Computed values

We ran harmonic transition-state theory on r2SCAN+rVV10//rev-vdW-DF2 on the reaction AlH3(N(CH3)3)* → AlH3* + N(CH3)3* on Al-terminated γ-TiAl(110) (remark: the same calculation in rev-vdW-DF2 missed its lab check on barriers; the slab's lower magnetic state isn't used) and found that its log10 of the forward rate constant in s⁻¹ (200 °C) is 1.4, its log10 of the forward rate constant in s⁻¹ (300 °C) is 3.4, its log10 of the forward rate constant in s⁻¹ (400 °C) is 4.8, its log10 of the backward rate constant in s⁻¹ (300 °C, per site at unit coverages) is 5.2 and its log10 of the reaction probability per collision from the gas (300 °C) is 0.0.
When C on O's site next to interstitial H in HfO2 (Pca21) (charge -3, at a 4-fold site of O, C1 symmetry, local vibrational mode: the highest of 4) is calculated with DFT-r2SCAN, the harmonic wavenumber is 1520 cm-1 and the harmonic wavenumber (D in place of the defect's H) is 1088 cm-1.
We ran PBE0-D3(BJ)//ωB97X-D3(BJ) on the gas-phase dissociative electron attachment e⁻ + Si(iPr)4 → Si(iPr)3 + iPr⁻ (remark: not checked against measurements) and found that its thermochemical threshold energy at 0 K is 3.68 eV.
We ran DFT-HSE06 on Si-site Be in sinoite (Si2ON2) and found that its emission width at 300 K (electron capture at charge -1) is 0.80 eV.